Computed values

Compound, Case, Theory, Remark, Energy relative to 2 perovskite BaTiO3 + 1 rock-salt BaO [meV per formula unit]
Ruddlesden-Popper Ba3Ti2O7, stress-free, DFT-LDA, not checked against measurements, -409.4